Computed values

crystal	symmetry	system	functional	result
Bi3Mn2SbSeS7	P21/m	(103) surface	r2SCAN+rVV10	surface energy 0.51 J/m2
hexagonal CGeTa2	P63/mmc	-	r²SCAN	bulk modulus 225 GPa